{"formula": "Rh3AuZn4", "sg": "Pmmm", "case": "Cd substituting for Au, 1 in 4", "xc": "MACE-MPA-0 (machine-learned potential)", "substitution energy [eV]": 0.5}
{"formula": "hexagonal NiZn₂Al₆", "sg": "P6̄2m, hexagonal", "xc": "r2SCAN+rVV10", "volume [Å³ per atom]": 15}